* N2 adsorbed on CH3-precovered Ru(0001) with 5.9 CH3 per nm², 1.02 nm² cell: rev-vdW-DF2 shortest N-Ru distance (adsorbate N, surface Ru) 1.94 Å, length of the N–N bond in the adsorbed state 1.13 Å